[DFT-PBEsol] Sr2Bi2O7 (Imma), (010) in-plane biaxial strain of +1%: energy relative to the unstrained cell = 1.749 meV/atom, mean in-plane stress, positive in tension = 1.845 GPa
[DFT (r2SCAN)] CsPbCO3F (P-6m2), (0001) in-plane biaxial strain of +1%: energy relative to the unstrained cell = 1.069 meV/atom, mean in-plane stress, positive in tension = 0.929 GPa
[r²SCAN+rVV10] Cu2SiS3 (Cmc21), +1% uniaxial strain along [100]: energy relative to the unstrained cell = 0.572 meV/atom, uniaxial stress, positive in tension = 1.074 GPa
[PBEsol+D3(BJ)] Ba2HfSe4 (I4/mmm), (001) in-plane biaxial strain of +1%: energy relative to the unstrained cell = 2.386 meV/atom, mean in-plane stress, positive in tension = 1.270 GPa
[GFN1-xTB (tight binding)] alpha-Ti (P63/mmc), uniaxial strain ∥ [11-20]: +1%, transverse dimensions constant: energy relative to the unstrained cell = 2.288 meV/atom, uniaxial stress, positive in tension = 2.352 GPa
[DFT (r2SCAN)] wurtzite ZnO, +4.5% shear deformation between [0001] and [1-100]: energy relative to the unstrained cell = 2.904 meV/atom, shear stress = 1.713 GPa
[r²SCAN+D3(BJ)] LaCu2BiO2Se2 (P4mm), +0.5% biaxial strain in the (100) plane: energy relative to the unstrained cell = 0.420 meV/atom, mean in-plane stress, positive in tension = 0.771 GPa
[CHGNet 0.3.0 (machine-learned potential)] A15 V3Sn, (001) in-plane biaxial strain of +1%: energy relative to the unstrained cell = 1.334 meV/atom, mean in-plane stress, positive in tension = 1.317 GPa
[MS2] ordered Mg0.5Cd0.5O (R-3m), (0001) in-plane biaxial strain of +2%: energy relative to the unstrained cell = 7.095 meV/atom, mean in-plane stress, positive in tension = 5.132 GPa
[DFT-PBEsol] Cd5HgSe4Te2 (P3m1), +3% uniaxial deformation along [11-20]: energy relative to the unstrained cell = 2.962 meV/atom, uniaxial stress, positive in tension = 1.091 GPa
[DFT (LDA)] ordered Ba0.5Ca0.5As (P-6m2), -1% uniaxial deformation along [1-100]: energy relative to the unstrained cell = 0.528 meV/atom, uniaxial stress, positive in tension = -0.571 GPa
[r²SCAN+D3(BJ)] K2SrSnS4 (I-42m), -4.5% biaxial strain in the (001) plane: energy relative to the unstrained cell = 22.02 meV/atom, mean in-plane stress, positive in tension = -3.305 GPa
[BLYP] Al2NP (P3m1), (0001) in-plane biaxial strain of +0.5%: energy relative to the unstrained cell = 0.496 meV/atom, mean in-plane stress, positive in tension = 0.996 GPa
[DFT (r2SCAN)] KB3S5 (P1), -1.2% uniaxial strain along [010]: energy relative to the unstrained cell = 1.702 meV/atom, uniaxial stress, positive in tension = -1.730 GPa
[Buckingham (force field)] rutile TiO2 (P42/mnm), +5.4% shear strain between [110] and [001]: energy relative to the unstrained cell = 11.33 meV/atom, shear stress = 6.641 GPa
[DFT-PBEsol] Cs2SnHgBr6 (R-3), +3.6% biaxial strain in the (0001) plane, other dimensions held: energy relative to the unstrained cell = 15.05 meV/atom, mean in-plane stress, positive in tension = 1.716 GPa
[DFT-PBEsol] AgSnGaF6 (P312), -1% biaxial strain in the (11-20) plane: energy relative to the unstrained cell = 0.152 meV/atom, mean in-plane stress, positive in tension = -0.156 GPa
[DFT (r2SCAN)] Pt2P3N (P21), -4.5% uniaxial strain along [010]: energy relative to the unstrained cell = 35.93 meV/atom, uniaxial stress, positive in tension = -18.60 GPa
[r²SCAN-L] Sr4GeTeI2 (P2/m), +1.5% uniaxial deformation along [100]: energy relative to the unstrained cell = 0.938 meV/atom, uniaxial stress, positive in tension = 0.593 GPa
[SevenNet-0 (machine-learned potential)] ordered Sn0.125Ge0.75Si0.125 (I-4), biaxially strained by +3% in the (001) plane, cell otherwise fixed: energy relative to the unstrained cell = 12.82 meV/atom, mean in-plane stress, positive in tension = 2.632 GPa
[DFT (r2SCAN)] alpha-cristobalite GeO2 (P41212), +0.75% uniaxial deformation along [100]: energy relative to the unstrained cell = 0.118 meV/atom, uniaxial stress, positive in tension = 0.349 GPa
[PBEsol+D3] K2PbSe2O8 (R-3m), (11-20) in-plane biaxial strain of -1.6%: energy relative to the unstrained cell = 2.017 meV/atom, mean in-plane stress, positive in tension = -1.373 GPa
[MS0] Al3AsSb2 (P3m1), (0001) in-plane biaxial strain of -0.8%: energy relative to the unstrained cell = 1.506 meV/atom, mean in-plane stress, positive in tension = -1.114 GPa
[DFT (r2SCAN)] NaAgGa2Te4 (I-4), (001) in-plane biaxial strain of -0.75%: energy relative to the unstrained cell = 0.336 meV/atom, mean in-plane stress, positive in tension = -0.226 GPa
[PET-OMat-S (machine-learned potential)] InAu2Sb (R-3m), +2.4% uniaxial strain along [1-100], other dimensions held (remark: doubtful: it relaxed to a cell whose proportions differ from the given one's by over 8%): energy relative to the unstrained cell = 3.030 meV/atom, uniaxial stress, positive in tension = 1.623 GPa
[DFT (LDA)] AgNCO (Cmcm), -1% biaxial strain in the (100) plane (remark: doubtful: it relaxed to a cell whose proportions differ from the given one's by over 8%): energy relative to the unstrained cell = 0.413 meV/atom, mean in-plane stress, positive in tension = -0.461 GPa
[DFT-PBEsol] BaZnO2 (Cmcm), -1.5% biaxial strain in the (001) plane: energy relative to the unstrained cell = 5.650 meV/atom, mean in-plane stress, positive in tension = -3.689 GPa
[CHGNet 0.3.0 (machine-learned potential)] LiTlCl2 (Cmcm), biaxially strained by +3% in the (010) plane, cell otherwise fixed: energy relative to the unstrained cell = 4.722 meV/atom, mean in-plane stress, positive in tension = 0.870 GPa
[PET-MAD-S 1.6 (machine-learned potential)] famatinite Cu3SbS4 (I-42m), +0.8% biaxial strain in the (100) plane: energy relative to the unstrained cell = 0.576 meV/atom, mean in-plane stress, positive in tension = 0.607 GPa
[SOGGA] K2NiF4-type Ca2SiO4 (I4/mmm), +1% biaxial strain in the (100) plane: energy relative to the unstrained cell = 1.939 meV/atom, mean in-plane stress, positive in tension = 3.243 GPa
[DFT-PBEsol] Bi12SnO20 (I23), -3.6% uniaxial strain along [111]: energy relative to the unstrained cell = 4.552 meV/atom, uniaxial stress, positive in tension = -2.468 GPa
[r²SCAN+D4] Zn2SiO4-III (Pnma), +3% shear strain between [001] and [010]: energy relative to the unstrained cell = 1.438 meV/atom, shear stress = 1.260 GPa